| compound | space group | method | modulus of elasticity in shear [GPa] | Young's modulus [GPa] |
|---|---|---|---|---|
| Ta8Os3Ir5Be3Al3Sn5 | R3m | r2SCAN | 76 | 202 |